{"compound": "reduced-density amorphous InGaZnO4 (ρ = 4.75 g cm⁻³)", "system": "Ga atom (bonded to 4 O; 3.91 Å from the defect) at an O vacancy holding two H (charge 0; as two H on metals; the missing O was bonded to 2 In and 1 Ga; nearest metals Ga at 1.7 Å, In at 2.0 Å, In at 2.4 Å, Ga at 3.3 Å and Zn at 3.8 Å)", "method": "r²SCAN", "remark": "not checked against measurements; a learned potential made the glass; with the core hole its sign may differ", "initial-state Ga 1s core-level binding energy shift relative to the Ga average in the defect-free film [eV]": 0.04, "Ga 1s binding energy shift without final-state effects, relative to the same atom in the absence of the defect [eV]": 0.00}
{"compound": "amorphous-phase Ga2O3", "system": "Ga atom (with a share of the trapped electrons; neighbours O at 1.87, 1.90 and 1.93 Å; nearest metal Ga at 2.46 Å; 1.66 Å from the defect) at an O vacancy (charge 0; the missing O was bonded to 3 Ga; nearest metals Ga at 1.7 Å, Ga at 1.9 Å, Ga at 3.1 Å, Ga at 3.2 Å and Ga at 3.7 Å)", "method": "r²SCAN", "remark": "not checked against measurements; a learned potential made the glass; includes a lasting rearrangement of the glass; with the core hole its sign may differ", "initial-state Ga 1s core-level binding energy shift relative to the Ga average in the defect-free film [eV]": -0.05, "Ga 1s binding energy shift without final-state effects, relative to the same atom in the absence of the defect [eV]": -0.03}